Task: estimate the DFT (PBEsol) result for a neutral N-site vacancy in TaNbCN (P3m1) (36-atom cell).
Answer: average outward relaxation of the first-neighbor shell around the defect 0.031 angstrom and maximum atomic displacement in the host lattice 0.033 angstrom